S in place of one N atom 2.4 Å below the N-terminated ε-TaN(10-11) surface by rev-vdW-DF2 -> S height above the topmost atoms of the clean surface -2.32 angstrom, off-centre displacement of the sulfur atom 0.10 angstrom, nearest-neighbor S–Ta distance 2.24 angstrom, Bader charge on S -1.17 e, maximal displacement magnitude among host atoms 0.27 angstrom